Computed values

Task: estimate the ωB97M-V//ωB97X-D3(BJ) result for the reaction FeH2(CO)2(g) + e⁻ → FeH(CO)2⁺(g) + H(g) + 2e⁻ (remark: not checked against measurements; a ground state's spin is unsure; a structure keeps a stray imaginary mode).
Answer: thermochemical threshold energy at 0 K 9.81 eV

Q: What does B2GP-PLYP-D3(BJ)//ωB97X-D3(BJ) give for the reaction FeS2(g) + e⁻ → FeS⁺(g) + S(g) + 2e⁻ (remark: not checked against measurements; a ground state's spin is unsure)?
A: The thermochemical threshold energy at 0 K is 10.48 eV.

Q: What does PBE0-D3(BJ)//ωB97X-D3(BJ) give for the gas-phase dissociative electron attachment e⁻ + SnCl2(OiPr) → SnCl2⁻ + OiPr (remark: not checked against measurements)?
A: The thermochemical threshold energy at 0 K is -0.26 eV.

Q: What does ωB97M-V//ωB97X-D3(BJ) give for electron-impact ion-pair formation from gas-phase SnH3(SH) yielding SnH3⁺ and SH⁻ (remark: not checked against measurements)?
A: The thermochemical threshold energy at 0 K is 8.39 eV.

Q: What does r2SCAN-D4//ωB97X-D3(BJ) give for the gas-phase dissociative ionization e⁻ + GaMe(OH) → GaMe + OH⁺ + 2 e⁻ (remark: not checked against measurements)?
A: The thermochemical threshold energy at 0 K is 16.04 eV.

Task: estimate the PBE0-D3(BJ)//ωB97X-D3(BJ) result for the reaction IrH(PF3)(g) + e⁻ → IrH(g) + PF3⁺(g) + 2e⁻ (remark: not checked against measurements; includes a large, rough spin-orbit shift).
Answer: thermochemical threshold energy at 0 K 13.48 eV

Q: What does B2GP-PLYP-D3(BJ)//ωB97X-D3(BJ) give for dissociative ionization of gaseous BaCl by electron impact to form Ba⁺ + Cl + 2 e⁻ (remark: not checked against measurements)?
A: The thermochemical threshold energy at 0 K is 9.81 eV.

Task: estimate the r2SCAN-D4//ωB97X-D3(BJ) result for the gas-phase dissociative ionization e⁻ + YCl3(NH3) → YCl3⁺ + NH3 + 2 e⁻ (remark: not checked against measurements).
Answer: thermochemical threshold energy at 0 K 11.78 eV

Q: What does ωB97M-V//ωB97X-D3(BJ) give for electron-impact ion-pair formation from gas-phase NFBr giving NF⁺ and Br⁻ (remark: not checked against measurements)?
A: The thermochemical threshold energy at 0 K is 10.38 eV.

Q: What does ωB97M-V//ωB97X-D3(BJ) give for the gas-phase dissociative electron attachment e⁻ + WF5(NHtBu) → WF4(NHtBu)⁻ + F (remark: not checked against measurements)?
A: The thermochemical threshold energy at 0 K is 2.68 eV.

Q: What does B2GP-PLYP-D3(BJ)//ωB97X-D3(BJ) give for the POI⁻ + O dissociation channel of electron attachment to an isolated PO2I molecule (remark: not checked against measurements)?
A: The thermochemical threshold energy at 0 K is 3.23 eV.

Task: estimate the B2GP-PLYP-D3(BJ)//ωB97X-D3(BJ) result for the gas-phase dissociative ionization e⁻ + Si(vinyl)2 → Si(vinyl)⁺ + C2H3 + 2 e⁻ (remark: not checked against measurements).
Answer: thermochemical threshold energy at 0 K 10.39 eV

Task: estimate the CCSD(T)//ωB97X-D3(BJ) result for the reaction RuI(CO)3(g) + e⁻ → RuI(CO)2⁺(g) + CO(g) + 2e⁻ (remark: not checked against measurements).
Answer: thermochemical threshold energy at 0 K 9.59 eV

Task: estimate the PBE0-D3(BJ)//ωB97X-D3(BJ) result for dissociative electron attachment to gas-phase SnCl4(OH2) giving SnCl3(OH2)⁻ (a weakly bound complex of fragments) + Cl (remark: not checked against measurements).
Answer: thermochemical threshold energy at 0 K -0.67 eV

Q: What does PBE0-D3(BJ)//ωB97X-D3(BJ) give for the FeI2⁻ + CO channel of dissociative attachment to FeI2(CO) in the gas phase (remark: not checked against measurements)?
A: The thermochemical threshold energy at 0 K is -1.58 eV.

Task: estimate the r2SCAN-D4//ωB97X-D3(BJ) result for the gas-phase dissociative ionization e⁻ + CaO → Ca⁺ + O + 2 e⁻ (remark: not checked against measurements).
Answer: thermochemical threshold energy at 0 K 10.54 eV

Q: What does B2GP-PLYP-D3(BJ)//ωB97X-D3(BJ) give for the gas-phase dissociative electron attachment e⁻ + BBr → B + Br⁻ (remark: not checked against measurements)?
A: The thermochemical threshold energy at 0 K is 1.03 eV.

Task: estimate the B2GP-PLYP-D3(BJ)//ωB97X-D3(BJ) result for the gas-phase ion-pair formation e⁻ + Pt(MeCp)Me2 → Pt(MeCp)Me⁺ + CH3⁻ + e⁻ (remark: not checked against measurements).
Answer: thermochemical threshold energy at 0 K 9.37 eV

Task: estimate the PBE0-D3(BJ)//ωB97X-D3(BJ) result for the gas-phase dissociative electron attachment e⁻ + H2NO → NH2 + O⁻ (remark: not checked against measurements).
Answer: thermochemical threshold energy at 0 K 2.59 eV

Q: What does CCSD(T)//ωB97X-D3(BJ) give for the gas-phase dissociative electron attachment e⁻ + InO(OH) → In(OH) + O⁻ (remark: not checked against measurements)?
A: The thermochemical threshold energy at 0 K is 0.99 eV.

Task: estimate the ωB97M-V//ωB97X-D3(BJ) result for the gas-phase dissociative electron attachment e⁻ + Si(SiMe3)F3 → Si(SiMe3)F2 + F⁻ (remark: not checked against measurements).
Answer: thermochemical threshold energy at 0 K 3.50 eV

Q: What does r2SCAN-D4//ωB97X-D3(BJ) give for the gas-phase DEA channel HfF(NH2) + e⁻ → HfF + NH2⁻ (remark: not checked against measurements; the spin-orbit correction may lower a closed shell slightly too much)?
A: The thermochemical threshold energy at 0 K is 3.84 eV.

Task: estimate the PBE0-D3(BJ)//ωB97X-D3(BJ) result for the gas-phase dissociative ionization e⁻ + SiCl(OMe) → Si(OMe) + Cl⁺ + 2 e⁻ (remark: not checked against measurements).
Answer: thermochemical threshold energy at 0 K 17.57 eV

Task: estimate the CCSD(T)//ωB97X-D3(BJ) result for the reaction MoCl2Br2(g) + e⁻ → MoCl2Br⁺(g) + Br(g) + 2e⁻ (remark: not checked against measurements; some of this molecule's thresholds have a large triples correction).
Answer: thermochemical threshold energy at 0 K 11.62 eV